Simulation summary

the decomposition of chemisorbed or physisorbed SiI4 to surface-bound SiI3 and I on Co/Si-terminated CoSi(100) was studied in harmonic transition-state theory on r²SCAN+rVV10//rev-vdW-DF2 (remark: the same calculation in rev-vdW-DF2 missed its lab check on barriers; an adsorbate has partly split; the slab's lower magnetic state isn't used; further bonds break past the saddle), where its log₁₀ of the forward rate constant kf (s⁻¹) at 200 °C equals 12.2, its log₁₀ of the forward rate constant kf (s⁻¹) at 300 °C equals 12.2 and its log₁₀ of the forward rate constant kf (s⁻¹) at 400 °C equals 12.3. Within transition-state theory on optB88-vdW//r²SCAN+rVV10, the reaction [C5H9O2]* + MoCl5 → Cl* + [C5H9O2]MoCl4 at a full inhibitor layer of pivalic acid (bound by tBuCOOH + OH* → C5H9O2* + H2O; 2.8 per nm²) on amorphous SiO2 with 4.1 OH per nm² (1.45 nm² cell, gas at 10 Pa) (remark: not checked against measurements; an unconfirmed saddle; one patch of a glass that a learned potential made; the slab has a lower form; with estimated vibrations) is found to have a log10 of the net rate per site in s⁻¹ at 250 °C, ignoring competing reactions of -0.2, a log10 of the net rate per site in s⁻¹ at 400 °C, ignoring competing reactions of -0.3 and a log10 of the net rate per site in s⁻¹ at 550 °C, ignoring competing reactions of -0.3. the cleavage of adsorbed CHCHCCHCHC into adsorbed CCHCHCCHC and one H adatom on the Si-terminated (021) face of TiSi2 in the C49 structure (lattice constants ordered a < c < b) was studied in r²SCAN+rVV10//rev-vdW-DF2 (remark: the same calculation in rev-vdW-DF2 missed its lab check; the surface itself rearranges), where its reaction barrier measured from the adsorbed reactant equals 0.90 eV. As2HfNi4 [P4_2/mnm] was studied in r2SCAN, where its cell length a equals 7.005 Å and its unit cell dimension c equals 3.714 Å.